Computed values

| crystal | symmetry | theory | result |
|---|---|---|---|
| C₁₆H₁₂CdN₁₀S₂ | P1̄ | r²SCAN+rVV10 | average Cd Bader charge 1.29 e; average C Bader charge 0.52 e; average N Bader charge -1.13 e; average H Bader charge 0.12 e; average S Bader charge 0.15 e |
| SrCu2Al3 | Cmcm | DFT-r2SCAN | average Sr Bader charge 1.28 e; average Cu Bader charge -1.52 e; average Al Bader charge 0.58 e |
| Cu₈Sc₃Ca | P3m1 | DFT-r2SCAN | average Ca Bader charge 1.26 e; average Sc Bader charge 1.48 e; average Cu Bader charge -0.71 e |
| RbNCl | P2₁/c | r²SCAN+rVV10 | average Rb Bader charge 0.86 e; average N Bader charge -0.01 e; average Cl Bader charge -0.85 e |
| HoSb | Fm-3m | r²SCAN+rVV10 | average Ho Bader charge 1.65 e; average Sb Bader charge -1.65 e |
| NbCeN₃ | P2₁/m | DFT-r2SCAN | average Ce Bader charge 2.15 e; average Nb Bader charge 2.37 e; average N Bader charge -1.51 e |
| W₂O₅ | Cmmm | r²SCAN+U | average W Bader charge 2.90 e; average O Bader charge -1.16 e |
| β-Hg₃K₂Ge₂S₈ | - | r²SCAN+rVV10 | average K Bader charge 0.84 e; average Hg Bader charge 0.57 e; average Ge Bader charge 1.44 e; average S Bader charge -0.78 e |
| C₂₀H₂₄F₆N₆O₂Si | P1̄ | r²SCAN+rVV10 | average N Bader charge -1.35 e; average H Bader charge 0.27 e; average Si Bader charge 3.41 e; average C Bader charge 0.30 e; average O Bader charge -1.22 e; average F Bader charge -0.87 e |
| PtPd₉Co₂ | P4/mmm | DFT-r2SCAN | average Co Bader charge 0.61 e; average Pd Bader charge -0.11 e; average Pt Bader charge -0.25 e |
| Hf2TiSe6 | C2/m | r²SCAN+rVV10 | average Hf Bader charge 2.07 e; average Ti Bader charge 1.75 e; average Se Bader charge -0.98 e |
| Bi₆Ba₃GeSe₁₃ | P2₁/m | r²SCAN+rVV10 | average Ba Bader charge 1.45 e; average Bi Bader charge 1.12 e; average Ge Bader charge 0.79 e; average Se Bader charge -0.91 e |
| Ce₃NaCs₄Se₈ | R3̄m | r²SCAN+rVV10 | average Cs Bader charge 0.77 e; average Na Bader charge 0.86 e; average Ce Bader charge 1.87 e; average Se Bader charge -1.19 e |
| Ag₃Mg₂Y | P4/mmm | DFT-r2SCAN | average Y Bader charge 1.57 e; average Mg Bader charge 1.53 e; average Ag Bader charge -1.55 e |
| PdSe₂ | R3̄m | r²SCAN+rVV10 | average Pd Bader charge 0.32 e; average Se Bader charge -0.16 e |
| Pr₂O₂Se | P3̄m1 | DFT-r2SCAN | average Pr Bader charge 2.09 e; average O Bader charge -1.42 e; average Se Bader charge -1.36 e |
| Zn(H₂PO₄)₂·2H₂O | P2₁/c | r²SCAN+rVV10 | average Zn Bader charge 1.47 e; average H Bader charge 0.66 e; average P Bader charge 3.88 e; average O Bader charge -1.45 e |
| Bi₂ZnPd₇As₂ | C2/m | DFT-r2SCAN | average Pd Bader charge -0.24 e; average Zn Bader charge 0.54 e; average Bi Bader charge 0.49 e; average As Bader charge 0.09 e |
| AuRhMgSc | F4̄3m | DFT-r2SCAN | average Sc Bader charge 1.64 e; average Mg Bader charge 1.59 e; average Rh Bader charge -1.50 e; average Au Bader charge -1.72 e |
| V₄SrO₉ | P4/n | r²SCAN+U | average Sr Bader charge 1.68 e; average V Bader charge 2.10 e; average O Bader charge -1.12 e |
| La2Y2S3 | C2/m | r²SCAN+rVV10 | average La Bader charge 1.37 e; average Y Bader charge 1.18 e; average S Bader charge -1.70 e |
| Ag₃Pd₂Ca₂ | C2/m | DFT-r2SCAN | average Ca Bader charge 1.38 e; average Pd Bader charge -0.98 e; average Ag Bader charge -0.27 e |
| BaGaAlO4 | C2 | DFT-r2SCAN | average Ba Bader charge 1.64 e; average Ga Bader charge 1.92 e; average Al Bader charge 2.56 e; average O Bader charge -1.53 e |
| Ga₆Fe₆Lu | Immm | DFT-r2SCAN | average Lu Bader charge 1.58 e; average Fe Bader charge -0.10 e; average Ga Bader charge -0.17 e |